Calculated properties

1. Mn₃Zr₃Ge₂Si, thin film exposing the (101̄0) face, about 11 Å thick (on the ordered crystal's own axes), with Sn for the outermost Ge: GGA-PBEsol nearest-neighbor distance averaged over all atoms 2.551 Å, vertical distance between the top and bottom atoms 10.47 Å, substituent–host nearest-neighbor distance in the film 2.777 Å
2. CoCrV₂ (No. 123), (110) slab, 6.1 Å film: r²SCAN (remark: doubtful) nearest-neighbor distance averaged over all atoms 2.445 Å, height difference between the highest and lowest nuclei in the film 4.255 Å, minimum nearest-neighbour distance 2.344 Å
3. ScSr₂O₃Cl (No. 129), (100) slab, 4.1 Å film: HSE nearest-neighbor distance averaged over all atoms 2.269 Å, height difference between the highest and lowest nuclei in the film 3.441 Å, minimum nearest-neighbour distance 1.960 Å
4. FeHfGe (No. 129), (001) slab, 12.4 Å film: r²SCAN nearest-neighbor distance averaged over all atoms 2.500 Å, height difference between the highest and lowest nuclei in the film 9.575 Å, minimum nearest-neighbour distance 2.430 Å
5. Ni₃Rh (No. 139), (100) slab, 5.3 Å film: GGA-PBEsol nearest-neighbor distance averaged over all atoms 2.461 Å, height difference between the highest and lowest nuclei in the film 3.576 Å, minimum nearest-neighbour distance 2.444 Å
6. CuNiS₄ (No. 15), two-dimensional (2D) nanosheet, 1 layer: r2SCAN+rVV10 nearest-neighbor distance averaged over all atoms 2.115 Å, vertical distance between the top and bottom atoms 2.289 Å, a-axis lattice constant 5.265 Å, unit cell dimension b 10.43 Å
7. NiCo₆Ti₅ (No. 71), (001) slab, 5.9 Å film: r²SCAN nearest-neighbor distance averaged over all atoms 2.400 Å, height difference between the highest and lowest nuclei in the film 4.410 Å, minimum nearest-neighbour distance 2.334 Å
8. ScAuZnAl (F-43m), (110) surface, 6.8 Å film: r²SCAN nearest-neighbor distance averaged over all atoms 2.686 Å, height difference between the highest and lowest nuclei in the film 5.584 Å, minimum nearest-neighbour distance 2.640 Å
9. IrCo2Pt (R-3m), (11-20) surface, 7.9 Å film: r²SCAN nearest-neighbor distance averaged over all atoms 2.511 Å, height difference between the highest and lowest nuclei in the film 6.721 Å, minimum nearest-neighbour distance 2.456 Å
10. La₅Se₄S (No. 139), (100) slab, 6.3 Å film: r²SCAN nearest-neighbor distance averaged over all atoms 2.951 Å, height difference between the highest and lowest nuclei in the film 4.397 Å, minimum nearest-neighbour distance 2.826 Å
11. FrZnI3 (Cmc21), (010) surface, 14.7 Å film: r²SCAN nearest-neighbor distance averaged over all atoms 2.891 Å, height difference between the highest and lowest nuclei in the film 11.67 Å, minimum nearest-neighbour distance 2.569 Å
12. Bi₃InTe₄ (No. 139), (100) slab, 16.0 Å film: r²SCAN nearest-neighbor distance averaged over all atoms 3.085 Å, height difference between the highest and lowest nuclei in the film 12.90 Å, minimum nearest-neighbour distance 3.020 Å
13. HoPO₄, thin film exposing the (110) face, about 10 Å thick, with S for the outermost O: GGA-PBEsol nearest-neighbor distance averaged over all atoms 1.752 Å, vertical distance between the top and bottom atoms 10.32 Å, substituent–host nearest-neighbor distance in the film 2.015 Å
14. VMo4 (C2/m), (001) surface, 8.0 Å film: r²SCAN nearest-neighbor distance averaged over all atoms 2.533 Å, height difference between the highest and lowest nuclei in the film 6.903 Å, minimum nearest-neighbour distance 2.430 Å
15. Sn₂InTe₃ (No. 164), (112̄0) slab, 8.8 Å film: r²SCAN nearest-neighbor distance averaged over all atoms 2.935 Å, height difference between the highest and lowest nuclei in the film 7.492 Å, minimum nearest-neighbour distance 2.828 Å
16. GaV₂C (No. 194), (101̄0) slab, 5.0 Å film: r²SCAN nearest-neighbor distance averaged over all atoms 2.153 Å, height difference between the highest and lowest nuclei in the film 6.222 Å, minimum nearest-neighbour distance 1.985 Å
17. TiNi3Zn2 (P4/mmm), (110) surface, 7.7 Å film: r²SCAN nearest-neighbor distance averaged over all atoms 2.446 Å, height difference between the highest and lowest nuclei in the film 6.457 Å, minimum nearest-neighbour distance 2.372 Å
18. ZnBeSe₂ (No. 26), (010) slab, 6.6 Å film: HSE nearest-neighbor distance averaged over all atoms 2.287 Å, height difference between the highest and lowest nuclei in the film 4.613 Å, minimum nearest-neighbour distance 2.258 Å
19. BaPdGeSi2 (I4mm), (100) surface, 8.8 Å film: r²SCAN nearest-neighbor distance averaged over all atoms 2.630 Å, height difference between the highest and lowest nuclei in the film 6.996 Å, minimum nearest-neighbour distance 2.340 Å
20. IrZrAs (No. 187), (112̄0) slab, 8.7 Å film: r²SCAN nearest-neighbor distance averaged over all atoms 2.571 Å, height difference between the highest and lowest nuclei in the film 6.851 Å, minimum nearest-neighbour distance 2.439 Å
21. AlTi (No. 141), (001) slab, 6.6 Å film: r²SCAN nearest-neighbor distance averaged over all atoms 2.717 Å, height difference between the highest and lowest nuclei in the film 4.302 Å, minimum nearest-neighbour distance 2.716 Å
22. HfPtSe2Te2 (Cm), sheet, 1 layer: r2SCAN+D3(BJ) nearest-neighbor distance averaged over all atoms 2.606 Å, vertical distance between the top and bottom atoms 3.392 Å, a-axis lattice constant 3.832 Å, unit cell dimension b 6.425 Å
23. Al₈Ti (No. 139), (110) slab, 12.2 Å film: r²SCAN nearest-neighbor distance averaged over all atoms 2.753 Å, height difference between the highest and lowest nuclei in the film 10.02 Å, minimum nearest-neighbour distance 2.725 Å
24. InSn2 (I4/mmm), (001) surface, 7.4 Å film: r²SCAN nearest-neighbor distance averaged over all atoms 3.294 Å, height difference between the highest and lowest nuclei in the film 4.826 Å, minimum nearest-neighbour distance 3.294 Å